Computed values

Si40C44H60 model of a-SiC:H at 42 at% H, reaction Si-H + HBr → Si-Br + H2 of one molecule with one Si-H bond, at one 1.49 Å bond picked for a low product, with the attacked Si bonded to 1 H and 3 C, and the leaving H to 1 Si, in the product / r2SCAN+rVV10 (remark: the glass is a bond-switching model) / r(Si_attacked–Br_molecule) 2.28 Å